DFT results

a-InGaZnO<sub>4</sub> containing one V_O, sample-averaged value by HSE06 (remark: a learned potential made the glass; not checked against measurements) => activation energy for long-range migration out of the deepest trap site, charge +2 1.42 eV